Calculated properties

## bond scission in adsorbed CH3CHCH2N(CH3)CH3 yielding CH3N(CH3)CH2CHCH2* + H* on the Ni/Si termination of NiSi(010) (Miller indices for b < a < c)
rev-vdW-DF2 results
remark: not checked against measurements
ΔE of reaction with adsorbates at infinite separation: -0.36 eV

## amorphous In-Ga-Zn oxide (In:Ga:Zn = 1:1:4), O atom (bonded to 2 In and 2 Zn; 3.14 Å from the defect) at interstitial H (charge -1; as H on metal; nearest metals Zn at 1.6 Å, Zn at 1.7 Å, In at 2.9 Å, In at 2.9 Å and Zn at 3.0 Å)
r2SCAN meta-GGA results
remark: not checked against measurements; a learned potential made the glass; usually not the lowest form at this charge; without the cell's charged background, about 0.2 eV higher per unit of positive charge; with the core hole its sign may differ
O 1s binding energy shift in the initial-state approximation, relative to the O mean in the pristine film: -0.21 eV
O 1s BE shift (initial state only, same atom, defective minus pristine): 0.01 eV

## the gas-phase ligand exchange Pt(CH3)2(cod) + SiH2I2 → Pt(CH3)(cod)I + SiH2ICH3, cod: 1,5-cyclooctadiene
ωB97X-D3(BJ) results
ΔS_rxn at 298 K and 1 bar: 6.9 J/(mol K)
zero-point energy correction to the reaction enthalpy: 2.0 kJ/mol

## F-covered Nb(110) at a coverage of 26.1 F atoms/nm², starting from the clean surface, removal of one surface atom as NbF5(g), 0.92 nm² cell
rev-vdW-DF2//r²SCAN+rVV10 results
remark: not checked against measurements; a rebuilt layer, which a real surface needn't reach; an upper bound
lowest-energy removal cost among the sites examined, any ligands taken off the surface: 0.88 eV

## pristine Cu(110), ordered monolayer of the amine C8H19N (R-NH2 → RNH2*, R = octyl), 3.72 molecules per nm², 1 per cell
rev-vdW-DF2 results
remark: not checked against measurements; a thicker slab binds a little more weakly
reaction energy per molecule relative to the uncoated surface and gas-phase molecules (negative = favorable): -1.47 eV
monolayer formation energy per unit area from the uncoated surface and the gas (negative if favourable): -5.5 eV/nm²

## Ni2Al3 (P-3m1), I bound to the Ni vacancy, I next to 4 Ni and 5 Al, one Al atom moved from its own site to a site of Ni
r2SCAN meta-GGA results
energy quantum of the softest of the three localised iodine vibrations with the host held fixed: 13 meV
energy quantum of the second-highest of the three localised iodine vibrations with the host held fixed: 17 meV
highest vibrational mode energy ħω of I (host atoms fixed): 21 meV

## amorphous In-Ga-Zn oxide (In:Ga:Zn = 3:1:2), O atom (neighbours Ga at 1.87 Å (which has 4 O), Zn at 2.19 Å (4 O), In at 2.31 Å (5 O), In at 2.35 Å (5 O); 2.79 Å from the defect) at an O vacancy (charge +2; the missing O was bonded to 3 In and 1 Zn; nearest metals In at 2.4 Å, In at 2.4 Å, In at 2.4 Å, Zn at 2.9 Å and In at 3.2 Å), 1 eV broadening, energy scale calibrated to ZnO's measured peak
LAK with a full core hole on r²SCAN geometries results
remark: not checked against measurements; a learned potential made the glass
oxygen K-edge photoabsorption cross section at peak 1 of 3: 1.06 Mb
σ_peak (O K-edge, 2nd of 3 peaks): 0.47 Mb
absolute height of the 3rd of 3 oxygen K-edge absorption peaks: 0.50 Mb

## amorphous Ga2O3, Ga atom (bonded to 4 O; 3.64 Å from the defect) at an O vacancy holding one H (charge +1; as H on metal; the missing O was bonded to 3 Ga; nearest metals Ga at 1.9 Å, Ga at 2.2 Å, Ga at 2.2 Å, Ga at 3.2 Å and Ga at 3.4 Å)
r2SCAN meta-GGA results
remark: such values missed their lab check; a learned potential made the glass
nuclear quadrupole coupling constant C_Q of ⁷¹Ga: -17.6 MHz
asymmetry parameter η of the electric field gradient tensor: 0.52

## cyclo[C(CH2CH3)CH2CH2CH2CH] surface species on rhodium (100)
detailed balance with unit sticking on rev-vdW-DF2 results
remark: this method missed its lab check on binding energies
log10 k_des (s⁻¹) at 200 °C: 0.2
log10 k_des (s⁻¹) at 300 °C: 3.3
log10 k_des (s⁻¹) at 400 °C: 5.5

## amorphous Ga-Zn-O with Ga:Zn = 2:1, O atom (of a hydroxyl; neighbours Ga at 1.90 Å (which has 4 O), Ga at 1.93 Å (4 O); H at 1.000 Å; 1.0 Å from the defect) at interstitial H (charge +1; as a hydroxyl; nearest metals Ga at 2.4 Å, Zn at 2.5 Å, Ga at 2.5 Å, Ga at 2.6 Å and Zn at 3.3 Å), 1 eV broadening, energy scale calibrated to ZnO's measured peak
r²SCAN with half a core hole results
remark: not checked against measurements; a learned potential made the glass
oxygen K-edge photoabsorption cross section at peak 1 of 3: 1.00 Mb
σ_peak (O K-edge, 2nd of 3 peaks): 1.22 Mb
absolute height of the 3rd of 3 oxygen K-edge absorption peaks: 1.22 Mb

## Ge(100)(2×1) with 0.5 ML OH and 0.5 ML H paired on each dimer, with OH confined to one side of the row, surface Ge atom (bonded to H and 2 Ge, and to F of the adsorbate; 1.5 Å below the adsorbate-free surface's top heavy atom) beside reacted XeF2 (split into Xe (with no bond to the surface) and 2 × F (on Ge)), coverage 0.78 per nm²
r²SCAN on r²SCAN+rVV10 geometries results
remark: other products may be lower
ground-state QTAIM charge of Ge: 0.98 e
final-state Bader charge of Ge, including the core-hole charge: 0.84 e

## amorphous SiO2 with 4.1 OH per nm², loss peak (mostly the O-H stretch of hydrogen-bonded OH bonded to Mo and Si) in the infrared difference spectrum (after less before, reacting groups only, field normal to the surface, 20 cm-1 line width) of the step O-H* + O-MoOCl3* → (O)2MoOCl2* + HCl (earlier: MoOCl4 binds at O-H and loses Cl as HCl), 1.5 nm² cell
r²SCAN+rVV10 results
remark: such values missed their lab check in r2SCAN+rVV10; one small patch, and a learned potential made the glass; the product may have lower forms
harmonic normal-mode frequency: 3478 1/cm

## aqueous deprotonation reaction [Ba(C4H5O6)(H2O)8]⁺ → [Ba(C4H4O6)(H2O)6] + H⁺ + 2 H2O, ligand, in any protonation state: L-tartrate
LC-ωPBE-D3(BJ)/SMD//B3LYP-D4 with no outer waters and a literature proton hydration energy results
remark: the same calculation in ωB97M-V/SMD missed its lab check; the method's mean absolute error on like measurements is 4.1 log units
−log Ka at 25 °C: 2.3

## V_O + 2H defect close to the Si4O5N2/Si(001) interface, 0.6 Å into the amorphous Si4O5N2 from interface 1
HSE06 hybrid DFT results
remark: one site in one model; shallow levels aren't counted
stable charge state throughout the Si band gap: 0.00 e

## layer of adsorbed CH3C on aluminum-terminated NiAl (100), 1.0 nm² cell
RPBE//rev-vdW-DF2 results
remark: not checked against measurements
E_form per adsorbate (mean, 7.0 nm⁻², reference states CH4(g), H2(g)): 2.72 eV
E_form per adsorbate (mean, 8.0 nm⁻², reference states CH4(g), H2(g)): 2.82 eV

## HfS2 (P-3m1) with Re replacing 11.1% of the Hf atoms, i.e. 1.7×10²¹ Re atoms per cm³, bulk layered crystal, periodic array of neutral dopants, at the undoped r2SCAN+rVV10 lattice, no spin-orbit coupling
HSE06 on r²SCAN+rVV10 geometries results
remark: not checked against measurements
mean energy of the lowest majority-spin Re d level in the valence band (above the valence band edge): -0.470 eV
bottom of the lowest majority-spin Re d level in the valence band (above the valence band edge): -0.570 eV
top of the lowest majority-spin Re d level in the valence band (above the valence band edge): -0.380 eV
filling of the lowest majority-spin Re d level in the valence band: 100 %
share on Re of the lowest majority-spin Re d level in the valence band: 43 %